zinc-blende AlAs (space group F-43m), vacancy of As next to interstitial H, charge +2, C3v symmetry, local vibrational mode: the 3rd highest of 3, mostly of atoms other than the defect's H, in a phonon gap by r²SCAN (remark: its lab check passed, but had no case like this) -> H→D isotope shift of the defect's harmonic vibrational frequency -2.9 cm⁻¹, harmonic frequency ratio r = ω(H)/ω(D) for deuterium substitution of the defect's hydrogen 1.011
cubic Y2O3 (space group Ia-3), N on O's site next to Si on Y's site, charge +1, C1 symmetry, local vibrational mode: the 2nd highest of 5 by r²SCAN (remark: its lab check passed, but had no case like this) -> ²⁸Si→³⁰Si isotope shift of the harmonic frequency for the defect's Si atom -7.8 cm⁻¹, harmonic wavenumber shift Δν for ¹⁸O-for-¹⁶O substitution at one oxygen atom 1.69 Å from the defect's silicon -21.4 cm⁻¹
ZB gallium arsenide, (N_{As}–V_{Ga}) defect complex, charge -3, C3v symmetry, local vibrational mode: the highest of 2, 2-fold degenerate by r²SCAN -> change in harmonic vibrational frequency on ¹⁵N labelling of the ¹⁴N atom of the defect -19.2 cm⁻¹
wurtzite GaN (space group P63mc), S on N's site next to a vacancy of N, charge +1, C1 symmetry, local vibrational mode: the 3rd highest of 3, in a phonon gap by r²SCAN (remark: its lab check passed, but had no case like this) -> isotopic shift of the harmonic frequency on replacing the defect's ³²S with ³⁴S -7.9 cm⁻¹
zinc-blende gallium phosphide (space group F-43m), (O_{P}–Si_{Ga}) defect complex, charge 0, Cs symmetry, local vibrational mode: the 6th highest of 6, in a phonon gap by r²SCAN (remark: its lab check passed, but had no case like this) -> harmonic wavenumber shift Δν on substituting ¹⁸O for ¹⁶O at the defect's oxygen site -0.5 cm⁻¹, ²⁸Si→³⁰Si isotope shift of the harmonic frequency for the defect's Si atom -1.4 cm⁻¹
cuprite cuprous oxide, (Na_{Cu}–H_{i}) defect complex, charge +1, C1 symmetry, local vibrational mode: the 3rd highest of 6, a bend or wag of H across its bond to O by r²SCAN (remark: the structure may be metastable in r2SCAN) -> harmonic wavenumber shift Δν for ¹⁸O-for-¹⁶O substitution at one oxygen atom 0.98 Å from the defect's hydrogen -8.8 cm⁻¹
3C-silicon carbide, (C_{Si}–C_{Si}) defect complex, 3C polytype, charge +2, Cs symmetry, local vibrational mode: the highest of 6, mainly a stretch of C-C by r²SCAN (remark: the structure may be metastable in r2SCAN) -> harmonic isotopic shift Δν of the doubly labelled ¹³C₂ defect relative to the ¹²C₂ defect -22.8 cm⁻¹, harmonic isotope shift ν(¹³C) − ν(¹²C) for one C neighbor 1.48 Å from the defect's C -17.6 cm⁻¹
bixbyite indium oxide, (Hf_{In}–O_{i}) defect complex, charge -1, C1 symmetry, local vibrational mode: the 2nd highest of 5 by r²SCAN (remark: its lab check passed, but had no case like this) -> harmonic wavenumber shift Δν on substituting ¹⁸O for ¹⁶O at the defect's oxygen site -6.1 cm⁻¹
tetragonal rutile tin dioxide, (N_{O}–H_{i}) defect complex, charge 0, Cs symmetry, local vibrational mode: the 3rd highest of 4, a bend or wag of H across its bond to N by r²SCAN -> change in harmonic vibrational frequency on ¹⁵N labelling of the ¹⁴N atom of the defect -3.1 cm⁻¹
zinc-blende boron arsenide, (C_{As}–C_{As}) defect complex, charge 0, Cs symmetry, local vibrational mode: the 7th highest of 12 found about its light atoms, in a phonon gap by r²SCAN (remark: its lab check passed, but had no case like this; the structure may be metastable in r2SCAN; a nearby empty level may soften the modes too much; further local modes may be missing) -> harmonic isotopic shift Δν of the doubly labelled ¹³C₂ defect relative to the ¹²C₂ defect -6.0 cm⁻¹
zinc-blende ZnS, (V_{S}–H_{i}) defect complex, charge +1, C2v symmetry, local vibrational mode: the 2nd highest of 3, a bend or wag of H across its bonds to Zn and Zn by r²SCAN -> H→D isotope shift of the defect's harmonic vibrational frequency -228.1 cm⁻¹, harmonic frequency ratio r = ω(H)/ω(D) for deuterium substitution of the defect's hydrogen 1.403
polar orthorhombic hafnium oxide (space group Pca21), (Ti_{Hf}–H_{i}) defect complex, charge +1, C1 symmetry, local vibrational mode: the highest of 3, mainly a stretch of O-H by r²SCAN (remark: rough, as the stretch pulls hard on its neighbours) -> H→D isotope shift of the defect's harmonic vibrational frequency -947.0 cm⁻¹, harmonic frequency ratio r = ω(H)/ω(D) for deuterium substitution of the defect's hydrogen 1.375, harmonic wavenumber shift Δν for ¹⁸O-for-¹⁶O substitution at one oxygen atom 0.98 Å from the defect's hydrogen -11.0 cm⁻¹
zinc-blende indium phosphide (space group F-43m), (N_{P}–Si_{In}) defect complex, charge +1, C3v symmetry, local vibrational mode: the 3rd highest of 6 by r²SCAN (remark: may lie within the host's longitudinal optical band) -> ²⁸Si→³⁰Si isotope shift of the harmonic frequency for the defect's Si atom -3.5 cm⁻¹, change in harmonic vibrational frequency on ¹⁵N labelling of the ¹⁴N atom of the defect -1.6 cm⁻¹
2H-WSe2 (space group P63/mmc), O on Se's site next to P on Se's site, 2H polytype, at the measured lattice, charge 0, C1 symmetry, local vibrational mode: the 2nd highest of 7 by r²SCAN -> harmonic wavenumber shift Δν on substituting ¹⁸O for ¹⁶O at the defect's oxygen site -27.0 cm⁻¹
diamond (carbon), (N_{C}–Si_{C}) defect complex, charge -1, Cs symmetry, local vibrational mode: the highest of 2 by r²SCAN -> change in harmonic vibrational frequency on ¹⁵N labelling of the ¹⁴N atom of the defect -22.1 cm⁻¹
B4 zinc oxide, (N_{O}–S_{O}) defect complex, charge +2, C1 symmetry, local vibrational mode: the 3rd highest of 4, mainly a stretch of Zn-S, in a phonon gap by r²SCAN (remark: its lab check passed, but had no case like this) -> change in harmonic vibrational frequency on ¹⁵N labelling of the ¹⁴N atom of the defect -1.3 cm⁻¹, isotopic shift of the harmonic frequency on replacing the defect's ³²S with ³⁴S -6.0 cm⁻¹
diamond-cubic germanium, (Si_{Ge}–F_{i}) defect complex, at the measured lattice, charge +1, C1 symmetry, local vibrational mode: the 2nd highest of 4, an asymmetric Ge-Si-Ge stretch by r²SCAN -> ²⁸Si→³⁰Si isotope shift of the harmonic frequency for the defect's Si atom -11.2 cm⁻¹
A-type lanthanum oxide, (Hf_{La}–Si_{La}) defect complex, charge +2, at a 4-fold site of O, C1 but nearly Cs symmetry, local vibrational mode: the 2nd highest of 4 found about its light atoms by r²SCAN (remark: its lab check passed, but had no case like this) -> ²⁸Si→³⁰Si isotope shift of the harmonic frequency for the defect's Si atom -12.9 cm⁻¹
tungstenite (tungsten disulfide) (space group P63/mmc), (Ta_{W}–H_{i}) defect complex, 2H polytype, at the measured lattice, charge 0, C2v symmetry, local vibrational mode: the highest of 4 by r²SCAN -> H→D isotope shift of the defect's harmonic vibrational frequency -474.3 cm⁻¹, harmonic frequency ratio r = ω(H)/ω(D) for deuterium substitution of the defect's hydrogen 1.411
zircon-type ZrSiO4, (V_{O}–H_{i}) defect complex, charge -3, C1 symmetry, local vibrational mode: the highest of 3, mainly a stretch of Zr-H by r²SCAN -> H→D isotope shift of the defect's harmonic vibrational frequency -475.2 cm⁻¹, harmonic frequency ratio r = ω(H)/ω(D) for deuterium substitution of the defect's hydrogen 1.402
zinc-blende cadmium telluride, (V_{Cd}–H_{i}) defect complex, charge -1, C3v symmetry, local vibrational mode: the 2nd highest of 2, a bend or wag of H across its bond to Te, 2-fold degenerate by r²SCAN -> H→D isotope shift of the defect's harmonic vibrational frequency -107.7 cm⁻¹, harmonic frequency ratio r = ω(H)/ω(D) for deuterium substitution of the defect's hydrogen 1.397
hafnium silicate (space group I41/amd), (B_{Si}–V_{O}) defect complex, charge +1, Cs symmetry, local vibrational mode: the 3rd highest of 3, in a phonon gap by r²SCAN (remark: its lab check passed, but had no case like this) -> harmonic vibrational frequency shift on substituting ¹⁰B for the defect's ¹¹B 26.0 cm⁻¹